DFT results

[transition-state theory on HSE06-D3(BJ)//r²SCAN+rVV10] a-SiO2 with a surface OH coverage of 4.1 per nm², reaction O-H* + MoO2Cl2 → O-MoO2Cl* + HCl at a full inhibitor layer of tris(dimethylamino)(methyl)silane (bound by SiMe(NMe2)3 + H* → SiC5H15N2* + C2H7N; 1.4 per nm²), less one molecule per cell,, at a gas pressure of 10 Pa, in a 1.45 nm² simulation cell (remark: not checked against measurements; one patch of a glass that a learned potential made; the slab has a lower form; with estimated vibrations): common logarithm of the net per-site reaction rate in s⁻¹ at 250 °C, competition from other reactions ignored = 1.1, common logarithm of the net per-site reaction rate in s⁻¹ at 400 °C, competition from other reactions ignored = 0.6, common logarithm of the net per-site reaction rate in s⁻¹ at 550 °C, competition from other reactions ignored = 0.3
[transition-state theory on rev-vdW-DF2//r²SCAN+rVV10] a-Al2O3 with a surface OH coverage of 7.2 per nm², reaction [C2H5O]* + Mo(cht)(CO)3 → [C2H5O]Mo(cht)(CO)2* + CO (Mo(cht)(CO)3 = tricarbonyl(cycloheptatriene)molybdenum) at a full inhibitor layer of ethanol (bound by EtOH + OH* → C2H5O* + H2O; 5.4 per nm²), at a gas pressure of 10 Pa, in a 1.11 nm² simulation cell (remark: not checked against measurements; a spectator ligand has slipped on or left its metal; an unconfirmed saddle; one patch of a glass that a learned potential made; the separated products may be too high; the slab has a lower form; with estimated vibrations): common logarithm of the net per-site reaction rate in s⁻¹ at 150 °C, competition from other reactions ignored = -27.7, common logarithm of the net per-site reaction rate in s⁻¹ at 250 °C, competition from other reactions ignored = -22.8, common logarithm of the net per-site reaction rate in s⁻¹ at 350 °C, competition from other reactions ignored = -19.5
[transition-state theory on HSE06-D3(BJ)//r²SCAN+rVV10] NH2/NH-terminated amorphous Si3N4 (4.3 NH2/nm², 4.3 NH/nm²), reaction CH3O3S* + H* → MeSO3H at a full inhibitor layer of methanesulfonic acid (bound by MeSO3H + NH2* → CH3SO3* + NH3; 3.4 per nm²), supercell area of 1.16 nm² (remark: r2SCAN+rVV10 missed its lab check on layers' densities and losses; a lower path may exist; its edge-sharing tetrahedra may be unusually reactive; one patch of a glass that a learned potential made; the loss may only thin the layer; the slab has a lower form): common logarithm of the net per-site reaction rate in s⁻¹ at 150 °C, competition from other reactions ignored = -33.5, common logarithm of the net per-site reaction rate in s⁻¹ at 250 °C, competition from other reactions ignored = -23.6, common logarithm of the net per-site reaction rate in s⁻¹ at 350 °C, competition from other reactions ignored = -16.9, common logarithm of the net per-site reaction rate in s⁻¹ at 450 °C, competition from other reactions ignored = -12.1
[transition-state theory on rev-vdW-DF2//r²SCAN+rVV10] clean (110) facet of W, reaction Hf(NMe2)4 → C8H23HfN4* + H* (by C-H scission; Hf(NMe2)4 = tetrakis(dimethylamido)hafnium) at a full inhibitor layer of butanal (bound by butanal → C4H7O* + ½ H2; 4.0 per nm²), at a gas pressure of 10 Pa, in a 1.48 nm² simulation cell (remark: not checked against measurements; a product has no bond to the surface, and might desorb; an unconfirmed saddle; assumes that the H is carried off; with estimated vibrations): common logarithm of the net per-site reaction rate in s⁻¹ at 150 °C, competition from other reactions ignored = -15.6, common logarithm of the net per-site reaction rate in s⁻¹ at 250 °C, competition from other reactions ignored = -13.9, common logarithm of the net per-site reaction rate in s⁻¹ at 350 °C, competition from other reactions ignored = -12.7
[transition-state theory on HSE06-D3(BJ)//r²SCAN+rVV10] a-HfO2 with a surface OH coverage of 6.7 per nm², reaction O-H* + HfCp2Cl2 → O-Hf(C5H5)Cl2* + CpH (HfCp2Cl2 = dichlorobis(cyclopentadienyl)hafnium) at a full inhibitor layer of acetylacetone (enol) (bound by Hacac + OH* → C5H7O2* + H2O; 3.3 per nm²), at a gas pressure of 10 Pa, in a 1.19 nm² simulation cell (remark: not checked against measurements; from a constrained structure, not a true saddle; one patch of a glass that a learned potential made; the final products' energy is unknown; with estimated vibrations): common logarithm of the net per-site reaction rate in s⁻¹ at 150 °C, competition from other reactions ignored = -41.6, common logarithm of the net per-site reaction rate in s⁻¹ at 250 °C, competition from other reactions ignored = -34.1, common logarithm of the net per-site reaction rate in s⁻¹ at 350 °C, competition from other reactions ignored = -28.9
[transition-state theory on ωB97M-V//r²SCAN+rVV10] 2×1-reconstructed Si(100) with both atoms of each dimer terminated by one Cl apiece, reaction HfCl4 → HfCl4 (which only trades Cl with the surface, and is left with no bond to it), at a gas pressure of 10 Pa, in a 1.18 nm² simulation cell (remark: r2SCAN+rVV10 missed its lab check on sticking probabilities; a product has no bond to the surface, and might desorb; the product can fall back, so it assumes a further step that takes 1 s): common logarithm of the net per-site reaction rate in s⁻¹ at 150 °C, competition from other reactions ignored = -8.9, common logarithm of the net per-site reaction rate in s⁻¹ at 250 °C, competition from other reactions ignored = -9.5, common logarithm of the net per-site reaction rate in s⁻¹ at 350 °C, competition from other reactions ignored = -9.9, common logarithm of the net per-site reaction rate in s⁻¹ at 450 °C, competition from other reactions ignored = -10.2
[transition-state theory on optB88-vdW//r²SCAN+rVV10] Ru(0001) with O adatoms occupying 25% of the hcp hollow sites in a (2×2) array, reaction RuCp2 → Ru(C5H5)* + C5H5* (RuCp2 = bis(cyclopentadienyl)ruthenium), at a gas pressure of 10 Pa, in a 1.01 nm² simulation cell (remark: r2SCAN+rVV10 missed its lab check on sticking probabilities; the product can fall back, so it assumes a further step that takes 1 s; the saddle covers only part of the step; with estimated vibrations): common logarithm of the net per-site reaction rate in s⁻¹ at 150 °C, competition from other reactions ignored = 1.0, common logarithm of the net per-site reaction rate in s⁻¹ at 250 °C, competition from other reactions ignored = -1.1, common logarithm of the net per-site reaction rate in s⁻¹ at 350 °C, competition from other reactions ignored = -3.0, common logarithm of the net per-site reaction rate in s⁻¹ at 450 °C, competition from other reactions ignored = -4.4
[transition-state theory on rev-vdW-DF2//r²SCAN+rVV10] pristine TiN(100), reaction toluidine → C7H8N* + H* (by C-H scission, on the surface's metal atoms; toluidine = p-toluidine), at a gas pressure of 10 Pa, in a 1.16 nm² simulation cell (remark: this method missed its lab check on sticking probabilities; assumes that the H is carried off): common logarithm of the net per-site reaction rate in s⁻¹ at 150 °C, competition from other reactions ignored = -4.5, common logarithm of the net per-site reaction rate in s⁻¹ at 250 °C, competition from other reactions ignored = -3.5, common logarithm of the net per-site reaction rate in s⁻¹ at 350 °C, competition from other reactions ignored = -3.1, common logarithm of the net per-site reaction rate in s⁻¹ at 450 °C, competition from other reactions ignored = -2.7